{"compound": "V_In near the Al2O3/In0.5Ga0.5As(001) interface (As-terminated In0.5Ga0.5As)", "system": "distance 2.3 Å into In0.5Ga0.5As from interface 2, As-terminated (001) lower face of In0.5Ga0.5As meeting Al2O3, site coordinated by 4 As", "method": "HISS", "remark": "one site in one model; one charge is only metastable; the defect moves or rebonds away from this site; the same calculation in HSE06 missed its lab check", "(+1/0) charge transition level above the VBM of In0.5Ga0.5As [eV]": 1.06, "(0/-1) charge transition level above the VBM of In0.5Ga0.5As [eV]": 1.08}